r2SCAN+rVV10 run on ZrS3/GeH bilayer (remark: unreliable, as it has next to no gap) finished: E_bind = 9.79 meV/Å^2, vertical distance between the layers = 2.593 Å, dipole-induced potential step at the interface = 0.005 eV
r2SCAN+rVV10 run on Co2Si(101)/MgMoO4(110) stack finished: shortest distance across the interface = 1.79 Å, interfacial dipole shift = 0.71 eV
r2SCAN+rVV10 run on Ti6O(10-10)/AlGaN2(010) [wurtzite (10-10)] stack finished: shortest distance across the interface = 1.92 Å, interfacial dipole shift = -0.72 eV
DFT (r2SCAN) run on Mo3Ge on c-BN(110) finished: interface energy per unit area = 4.03 J/m²
dielectric-dependent PBE0 run on Si0.9Mg0.1O1.9 in contact with 1L-WS2 (remark: a learned potential made the glass; this method failed its lab check) finished: theoretical forbidden gap width of the dielectric = 8.866 eV
r2SCAN+rVV10 with dielectric-dependent hybrid r2SCAN band edges run on film of CdSiAs2(101) on CuInSe2(101) (remark: this method missed its lab check) finished: valence band offset ΔE_v (positive if lower in CuInSe2) = 0.35 eV, conduction band offset ΔE_c (positive if lower in CuInSe2) = 1.12 eV
r2SCAN+rVV10 with HSE06 band edges run on film of B6As(10-11) on BP(110) finished: valence band offset ΔE_v (positive if lower in BP) = -1.49 eV, conduction band offset ΔE_c (positive if lower in BP) = -0.05 eV
r2SCAN+rVV10 run on BaPd(010)/SrCaGe(001) stack (remark: this method failed a lab check: work of separation) finished: ideal work of separation (W_sep) = 0.74 J/m²
DFT (r2SCAN) run on Ta on InAs(001) finished: interface energy per unit area = -0.21 J/m²
r2SCAN+rVV10 run on Os(0001)/IrSi(011) (MnP structure) finished: separation work = 4.16 J/m², work of adhesion W_ad (at most 2γ_metal) = 4.16 J/m², equilibrium wetting angle θ_eq = 82 deg, interface distance d_int = 1.91 Å
r2SCAN+rVV10 with HSE06 band edges run on film of LaRhO3(001) on AlAs(110) finished: valence band offset ΔE_v (positive if lower in AlAs) = -0.92 eV, conduction band offset ΔE_c (positive if lower in AlAs) = -0.76 eV
r2SCAN+rVV10 run on RbH(100)/BaHCl(001) stack finished: ideal work of separation (W_sep) = 0.32 J/m², shortest distance across the interface = 3.09 Å, interfacial dipole shift = -1.51 eV
r2SCAN+rVV10 with HSE06 band edges run on RuSb2(101) with a Ta(100) overlayer (remark: this method failed a lab check: a barrier's change between two metals on one substrate) finished: electron injection barrier = 0.45 eV, hole injection barrier = 0.07 eV
hybrid DFT (HSE06) run on Pt/GaN junction, Pt(311) on GaN(10-10), with Sn_Ga at the interface, 2.02×10¹⁴/cm² (remark: a lone dopant may differ; an idealized interface; the same calculation in r2SCAN failed its lab check on Si and Ge) finished: site energy when replacing gallium in the interior of GaN, with the main interface site taken as zero = 2.45 eV, E_rel (replacing Ga, GaN atomic layer 3, ref. main interface site) = 1.11 eV, site energy w.r.t. the main interface site (substituting for Ga, 1st GaN atomic layer) = 0.00 eV
r2SCAN+rVV10 run on trigonal La2O3(0001)/ZnSiO3(100) stack finished: ideal work of separation (W_sep) = 1.28 J/m², shortest distance across the interface = 1.86 Å, interfacial dipole shift = -0.43 eV
r2SCAN+rVV10 run on Co2AlSi2(11-20)/PbZrO3(100) stack (remark: this method failed a lab check: work of separation) finished: ideal work of separation (W_sep) = 0.95 J/m²